DFT results

HSE06 run on SrAg2SeTe in P3m1 finished: calculated smallest direct gap = 1.213 eV
PBEsol run on Hg3SeTe2 in I-4m2, (100) surface, 6.8 Å film finished: calculated smallest direct gap = 0.575 eV
HSE06@PBE run on KHgSe(001) surface in C2/m, thickness t = 21.7 Å finished: calculated smallest direct gap = 1.479 eV
GW (G₀W₀@PBEsol) run on BaAl2Te4 in P4/nbm finished: calculated smallest direct gap = 2.441 eV
HSE06 run on ScSeS in C2/m, (110) surface, 14.5 Å film finished: calculated smallest direct gap = 1.510 eV
HSEsol run on YAlCO(11-20) surface in R-3m, thickness t = 8.6 Å finished: calculated smallest direct gap = 1.603 eV
TM run on ThP2S6 in P42/m finished: calculated smallest direct gap = 2.678 eV
r²SCAN run on PtGeTe in P213 finished: calculated smallest direct gap = 0.735 eV